Simulation summary

HSE06 gives the Re_Al defect in wurtzite aluminum nitride (charge -1, spin 5/2, about C3v symmetry, nucleus: Al with 4 N at 1.85 to 1.90 Å, 3.22 Å from the atom with the most spin, mean of 3 alike) (remark: the isotropic part lacks core polarization) a ²⁷Al isotropic hyperfine coupling constant of 5.88 MHz and a ²⁷Al anisotropic hyperfine constant b (A∥ = a + 2b) of 0.58 MHz.
PBEsol on HSE06 geometries predicts that Nb on Al's site in α-Al2O3 (R-3c) (charge +1, spin 1/2, about C1 symmetry, nucleus: Al with 6 O at 1.82 to 2.01 Å, 2.87 Å from the atom with the most spin) (remark: the isotropic part lacks core polarization) has a ²⁷Al isotropic hyperfine coupling constant of 19.5 MHz and a ²⁷Al anisotropic hyperfine constant b (A∥ = a + 2b) of 0.81 MHz.